Computed values

Ag₂SnSeS₂ [Cmc2₁], point defect Al_Sn, in the growth that favours it most by r2SCAN+rVV10 with HSE06 band edges → formation energy in the +1 charge state with the Fermi level at the valence band maximum 1.48 eV, formation energy in the 0 charge state with the Fermi level at the valence band maximum 1.01 eV, formation energy in the -1 charge state with the Fermi level at the valence band maximum 1.09 eV
MgMoO₄·H₂O [P1̄], point defect Ce_Mg, in the growth that favours it most by r2SCAN with HSE06 band edges (remark: further charges may be stable) → formation energy with the Fermi level at midgap 1.02 eV
(112̄0) cesium manganese triiodide surface [P6₃/mmc], terminated by half a plane of I over CsMnI by r2SCAN+U+rVV10 → γ_surf 0.20 J m⁻²
(011) Sr₃In₁₁ surface [Immm], terminated by In over In and Sr and, on the other side, terminated by In over Sr by r²SCAN → average surface energy of the two slab faces 0.55 J m⁻², mean direction-averaged surface stress (tensile positive) 1.0 N/m
(001) Sr₃B₂S₆ surface [C2/c], terminated by S over Sr, from the bulk band edges by HSE06 → ionization energy 5.34 eV
(100) MgPd₅Te surface [P4/mmm], terminated by half a plane of MgPd₂ over Pd₃Te by r²SCAN → outward relaxation of surface Mg atoms relative to the slab center -0.20 Å, outward relaxation of surface Pd atoms relative to the slab center -0.11 Å
LaCoSeO6 [P312], (10-10) surface, ending in LaO2 over Se, from the bulk band edges by HSE06 → ionization energy 5.22 eV
MgZr2N [R-3m], (10-14) surface, ending in Zr over MgN by r²SCAN → work function φ 3.69 eV